Computed values

| Crystal | Case | Functional | Remark | Estimated outward kinetic energy of the ejected MoF2 after a recoil of 10.04 eV [eV] | Estimated outward kinetic energy of the ejected MoF2 after a recoil of 15.35 eV [eV] |
|---|---|---|---|---|---|
| initially bare Mo(110), then modified (added F: 4.8 per nm²) | recoil ejection of MoF2 from the surface, kick along the outward normal to the group MoF2 as a whole with ligands that it shared with its neighbours, which has 10 Mo-Mo and 4 F-Mo bonds to the surface and whose Mo lies 1.37 Å below the highest atom, 0.84 nm² cell at 0 K | r2SCAN molecular dynamics | not checked against measurements | 0.61 | 6.07 |